First-principles data

formula  space group  case  theory  remark  result
otherwise clean Si(001)-2×1  -  reaction Br* + H* → HBr(g) (recombinative desorption) at neighbouring atoms of two dimers in one row (Si-Br and Si-H), 2.36 nm² cell  RPBE//r²SCAN+rVV10  r2SCAN+rVV10 missed its lab check on barriers; no saddle was found; the reference surface relaxed to a lower form  activation barrier 2.07 eV
gas-phase reaction AlH2Br → AlH + HBr  -  -  optB88-vdW//PBE0-D3(BJ)  the same calculation in ωB97M-V missed its lab check  reaction enthalpy at 298 K 265.9 kJ/mol
amorphous In-Ga-Zn oxide (In:Ga:Zn = 1:1:2)  -  O atom (bonded to 2 In and 2 Zn; 4.00 Å from the defect) at an O vacancy holding one H (charge +1; as H on metal; the missing O was bonded to 2 Ga and 1 Zn; nearest metals Ga at 1.7 Å, Ga at 1.9 Å, Zn at 2.0 Å, In at 3.2 Å and Zn at 3.4 Å)  HSE06 on r²SCAN geometries  such values missed their lab check; a learned potential made the glass  quadrupole coupling C_Q of ¹⁷O -2.08 MHz
MoP (molybdenum phosphide)  No. 187  unsupported Ø 0.44 nm nanowire with [10-10] axial orientation, made, 6 atoms/cell, cell formula Mo<sub>3</sub>P<sub>3</sub>  RPBE on rescaled r²SCAN geometries  this method missed its lab check on elements' work functions; partly reconstructed from the ideal cut  work function 4.43 eV
the reaction SiI3CH3* → CH3* + SiI3* on Si-terminated TiSi(210) (axes b < c < a)  -  -  optB88-vdW//rev-vdW-DF2  the same calculation in rev-vdW-DF2 missed its lab check; an adsorbate has partly split; only an estimate, as no saddle converged; further bonds break past the saddle  activation barrier from the adsorbed reactant 1.24 eV
SiC  P63mc  Zr on Si's site at the double Shockley stacking fault (6,2) on (0001), 4H polytype, Zhdanov numbers counted towards the Si face, charge 0  r²SCAN (VASP)  -  Bader charge of Zr (on the site nearest the fault plane) 2.0 e; shortest Zr-C distance (on the site nearest the fault plane) 2.104 Å; displacement of Zr off its site (on the site nearest the fault plane) 0.01 Å; Bader charge of Zr (far from the fault) 2.0 e; shortest Zr-C distance (far from the fault) 2.108 Å; displacement of Zr off its site (far from the fault) 0.07 Å
pristine TiN(100)  -  reaction Ru(chd)(CO)3 → C9H7O3Ru* + H* (by C-H scission, on the surface's metal atoms; Ru(chd)(CO)3 = tricarbonyl(1,3-cyclohexadiene)ruthenium) at a full inhibitor layer of acetylacetone (enol) (bound by Hacac → C5H7O2* + ½ H2; 3.4 per nm²), less one molecule per cell,, 1.78 nm² supercell  r²SCAN+rVV10  not checked against measurements; from a constrained structure, not a true saddle; its electronic state is in doubt  activation barrier (from the adsorbed state) 1.95 eV
gas-phase reaction GeH3(NEt2) → GeH4 + EtN=CHMe  -  -  CCSD(T)//PBE0-D3(BJ)  not checked against measurements  activation enthalpy at 298 K (one step) 316.8 kJ/mol
InP (indium phosphide)  -  point defect Sb<sub>In</sub>, charge state 0  r²SCAN  -  Bader charge of P (mean over 4 atoms 2.7 Å from the defect's centre) -0.81 e; Bader charge of In (mean over 11 atoms 4.2 Å from the defect's centre) 0.82 e; Bader charge of P (mean over 3 atoms 4.8 Å from the defect's centre) -0.82 e; Bader charge of P (one atom 4.9 Å from the defect's centre) -0.82 e
the Σ5 (001) twist grain boundary in bcc Mo  -  -  RPBE  the same calculation in r2SCAN missed its lab check  grain boundary energy 2.021 J/m²
interstitial chlorine just below the Ni/Si-terminated (010) surface of NiSi  -  axes b < a < c, 1.7 Cl atoms/nm², most stable site 2.15 to 4.3 Å deep  rev-vdW-DF2  a host atom moved far off its site; metastable, as a structure with a displaced host atom lies over 1 eV lower  vibrational frequency of Cl in the fixed host (lowest of three modes) 162 cm⁻¹; vibrational frequency of Cl in the fixed host (middle of three modes) 313 cm⁻¹; vibrational frequency of Cl in the fixed host (highest of three modes) 359 cm⁻¹
the gas-phase dissociative ionization e⁻ + AlMe2(NSi2H6) → AlMe(NSi2H6)⁺ (rearranged) + CH3 + 2 e⁻  -  -  PBE0-D3(BJ)//ωB97X-D3(BJ)  not checked against measurements  thermochemical threshold energy at 0 K 9.58 eV